Calculated properties

* extra Be atom in porous organosilicate glass (SiCOH) with two methyl groups to three Si, averaged over the lowest-energy site in each cell: HSE06 on r2SCAN geometries (remark: not checked against measurements; the glass is a bond-switching model) (2+/0) charge transition level above the VBM 3.14 eV
* reaction Hf(NH3)Cp2* → HfCp2* + NH3* on Hf/N-terminated HfN(100): rev-vdW-DF2 (remark: this method missed its lab check; the saddle has no imaginary mode on a rigid slab) activation barrier relative to the adsorbed reactant 0.24 eV
* reaction Al(CH3CH(CH2)CH3)2I* → Al(CH3CH(CH2)CH3)I* + CH3CH(CH2)CH3* on Al/Cu-terminated θ-CuAl2(101): RPBE//rev-vdW-DF2 (remark: this method puts whole depositions too far uphill) ΔE of reaction with adsorbates at infinite separation -0.26 eV
* Ir [Fm-3m], Os diffusing by the vacancy mechanism, Ir-site substitutional–vacancy pair, vacancy also on the Ir site: r²SCAN QB(Os, TS) from Bader charge analysis 0.46 e, m_Os at the TS 1.18 Bohr magnetons, saddle-point relaxation volume -1.5 Å³, minimum Os-Ir distance at the transition state 2.47 angstrom
* bare bixbyite In2O3(111), C atom (bonded to 3 H and C) of intact adsorbed EtOH, coverage 0.56 per nm²: r2SCAN ΔSCF on r2SCAN+rVV10 geometries (remark: not checked against measurements) core-level C 1s binding-energy shift relative to C bonded to 3 H and C in gaseous EtOH -0.19 eV, initial-state part of the C 1s shift (relative to C bonded to 3 H and C in gaseous EtOH) 1.15 eV, final-state (screening) part of the C 1s shift (relative to C bonded to 3 H and C in gaseous EtOH) -1.34 eV
* Si(100)-(2×1), with one OH and one H on each dimer, and every OH on the same side of the row, Cl atom (bonded to Nb; Cl-Nb 2.27 Å) of intact adsorbed NbCl5, coverage 0.85 per nm²: HSE06 ΔSCF on r2SCAN+rVV10 geometries (remark: its lab check passed, but had no case like this; the surface is metastable, as it has a lower form; less sure, as electrons probably drifted into a level that the hole pulls down) Cl 2p3/2 BE (vs. E_vac of the adsorbate-free surface, one-point calibration to experiment) 203.83 eV
* BBr3(tetrahydrofuran) → BBr2(tetrahydrofuran) + Br• (gas phase), thf: tetrahydrofuran: CCSD(T)//ωB97X-D3(BJ) (remark: not checked against measurements) bond dissociation energy (BDE) at 0 K 4.13 eV
* InGaZnO$_4$ [P2/m], substitutional Tc impurity at the Ga site, Ga and Zn ordered in rows, charge 0, spin 2, about Cs symmetry, nucleus: O with 1 Ga at 1.84 Å, 1 Zn at 1.99 Å and 1 Tc at 2.03 Å, 2.03 Å from the atom with the most spin, mean of 2 alike: HSE smallest-magnitude principal value of the ¹⁷O hyperfine tensor -6.99 MHz, ¹⁷O HFC principal value Aii (second largest in magnitude) -9.99 MHz, ¹⁷O A-tensor eigenvalue of largest magnitude -10.7 MHz, A_iso^core(¹⁷O) 3.17 MHz
* OH/H-terminated Ge(100)-(2×1) (one of each per dimer, all OH on the same side of the dimer row), N atom (in F2N; bonded to 2 F, and to Ge of the surface) of reacted NF3 (split into F2N (on Ge) and F (on Ge)), 0.78 nm⁻² coverage: r2SCAN on r2SCAN+rVV10 geometries (remark: other products may be lower; less sure, as electrons probably drifted into a level that the hole pulls down) q_Bader(N) with the core hole (hole charge included) -0.01 e, Bader electron gain ΔN of the adsorbate in response to core ionization (overestimates the transferred charge) 0.55
* gaseous Mo(NH2), name: amidomolybdenum: binary-encounter-Bethe (BEB) theory on G0W0 levels//ωB97X-D3(BJ) (remark: not checked against measurements; a structure keeps a stray imaginary mode) ⟨σ_ion v⟩ for Maxwellian electrons at kT_e = 2 eV 1.4e-15 m³/s, ⟨σ_ion v⟩ for Maxwellian electrons at kT_e = 3 eV 6.8e-15 m³/s, ⟨σ_ion v⟩ for Maxwellian electrons at kT_e = 5 eV 2.9e-14 m³/s, ⟨σ_ion v⟩ for Maxwellian electrons at kT_e = 10 eV 1e-13 m³/s
* a-Si2N2O with NH2, OH and NH at 1.7, 3.4 and 3.4 per nm² respectively, after adsorption of 6.8 HF per nm², surface area of 1.18 nm² per cell: r2SCAN+rVV10 (remark: a rebuilt layer, which a real surface needn't reach; from a provisional projection; one patch of a glass that a learned potential made; the starting surface has a lower form) mean ICOHP per H-N bond, added H with 1 N neighbors -9.01 eV, ⟨ICOBI⟩(H–N), added H, CN_N = 1 0.85
* CH3CH2OH coadsorbed with acac on Rh(111) (acac preadsorbed at 1.9 nm⁻²), 1.57 nm² cell, acac: acetylacetonate: RPBE//rev-vdW-DF2 (remark: the same calculation in rev-vdW-DF2 missed its lab check on clean surfaces; the clean surface's cell may differ in width) ΔE_ads relative to the clean surface (positive = weaker adsorption) 0.10 eV
* TaAs [I41md], freestanding 2.93-nm-thick (001)-oriented thin film, thickness: 20 atomic layers, surfaces: nonequivalent, top termination: Ta, temperature: 300 K, current direction: less conductive in-plane <100>: PBEsol on rescaled r2SCAN geometries (remark: not checked against measurements) ballistic electrical conductance per unit transverse length 8.75 G₀/nm, ballistic conductance normalised to cross-sectional area 0.233 ×10¹⁵ S/m², ballistic conductance per unit area normalised by its bulk value 5.74, σ/σ_bulk (same constant τ) 4.03, relative contribution of the majority spin channel to the total ballistic conductance 53 %
* (0001) surface of AlN with three fluorine atoms for every four outermost aluminum atoms, surface Al atom (bonded to 3 N, and to F of the adsorbate; 1.8 Å below the adsorbate-free surface's top heavy atom; one of 2 alike) beside intact adsorbed WF6, 1.00 nm⁻² coverage: r2SCAN ΔSCF on r2SCAN+rVV10 geometries (remark: its lab check passed, but had no case like this; the slab has an unscreened polarization field; a bond of the surface opens) relaxation contribution to the Al 2p3/2 chemical shift with respect to the substrate peak 0.28 eV
* B1 PbSe, As_Pb defect: DD-RSH-CAM (remark: this method missed its lab check) most positive stable charge 1 e, minimum stable charge q_min 0.00 e
* amorphous Si3N4 with surface densities of 4.3 F per nm² and 4.3 NH per nm², surface N atom (bonded to H and 2 Si, and to Al of the adsorbate; 0.8 Å below the adsorbate-free surface's top heavy atom) beside intact adsorbed AlMe3, 0.86 nm⁻² coverage: r2SCAN on r2SCAN+rVV10 geometries (remark: one small patch, and a learned potential made the glass; the surface is metastable, as it has a lower form) Bader atomic charge q(N) in the electronic ground state -2.03 e, q_Bader(N) with the core hole (hole charge included) -1.63 e